Computed values

crystal  system  theory  remark  result
amorphous SiO2 with 4.1 OH per nm²  reaction [C2F3O2]* + HfCp(NMe2)3 → NMe2* + [C2F3O2]Hf(C5H5)(NMe2)2 (HfCp(NMe2)3 = (cyclopentadienyl)tris(dimethylamido)hafnium) at a full inhibitor layer of CF3COOH (bound by CF3COOH + OH* → C2O2F3* + H2O; 3.4 per nm²), less one molecule per cell,, 1.45 nm² cell  r²SCAN+rVV10  not checked against measurements; one patch of a glass that a learned potential made; the slab has a lower form  transition-state energy relative to the separated reactants 0.72 eV; activation barrier relative to the adsorbed state 1.52 eV; reaction energy from the separated reactants to the adsorbed products -1.50 eV; energy of the separated products relative to the separated reactants -0.82 eV
bare TiN(100) surface  reaction Ru(tmm)(CO)3 → Ru(tmm)(CO)2* + CO* (Ru(tmm)(CO)3 = tricarbonyl(trimethylenemethane)ruthenium) at a full inhibitor layer of iodoethane (bound by EtI → C2H5* + I*; 1.7 per nm²), cell footprint 1.78 nm²  rev-vdW-DF2//r²SCAN+rVV10  not checked against measurements; an unconfirmed saddle  transition-state energy relative to the separated reactants 0.03 eV; ΔE<sub>TS</sub>, inhibited minus uninhibited surface, each at its best site 0.33 eV
amorphous HfO<sub>2</sub> surface bearing 6.7 OH groups per nm²  trichloro(cyclopentadienyl)hafnium adsorbed on a full inhibitor layer of aniline (bound by aniline + OH* → C6H6N* + H2O; 4.2 per nm²), less one molecule per cell,, cell footprint 1.19 nm²  ωB97M-V//r²SCAN+rVV10  not checked against measurements; one patch of a glass that a learned potential made  molecular adsorption energy, E(surface + molecule) − E(surface) − E(molecule) -0.95 eV
bare Ru(0001)  reaction Hf(NMe2)4 → C8H23HfN4* + H* (by C-H scission; Hf(NMe2)4 = tetrakis(dimethylamido)hafnium) at a full inhibitor layer of butyltrihydroxysilane (bound by Si(nBu)(OH)3 → SiC4H11O3* + ½ H2; 5.1 per nm²), 1.57 nm² cell, gas at 10 Pa  transition-state theory on rev-vdW-DF2//r²SCAN+rVV10  not checked against measurements; from a constrained structure, not a true saddle; with estimated vibrations  log10(k/s⁻¹) from the adsorbed state at 250 °C -58.7
bare W(110)  reaction [C6H6N]* + TaCl5 → Cl* + [C6H6N]TaCl4* at a full inhibitor layer of aniline (bound by aniline → C6H6N* + ½ H2; 2.7 per nm²), 1.48 nm² cell, gas at 10 Pa  transition-state theory on optB88-vdW//r²SCAN+rVV10  not checked against measurements; an unconfirmed saddle; with estimated vibrations  Arrhenius E<sub>a</sub> of the reaction from the adsorbed state at 400 °C 0.32 eV; log10(k/s⁻¹) from the adsorbed state at 400 °C 10.8; lg(k<sub>rev</sub>/s⁻¹), T = 400 °C 11.2; log10 of the forward rate per site in s⁻¹ at 400 °C, ignoring the reverse reaction 4.0
clean copper (111) surface  reaction [C4H7O2]* + HfCp(NMe2)3 → NMe2* + [C4H7O2]Hf(C5H5)(NMe2)2* (HfCp(NMe2)3 = (cyclopentadienyl)tris(dimethylamido)hafnium) at a full inhibitor layer of butanoic acid (bound by nPrCOOH → C4H7O2* + ½ H2; 6.1 per nm²), cell footprint 1.48 nm²  r²SCAN+rVV10  not checked against measurements; a surface atom is drawn up, over an unknown barrier; from a constrained structure, not a true saddle  transition-state energy relative to the separated reactants 5.43 eV; activation barrier relative to the adsorbed state 5.97 eV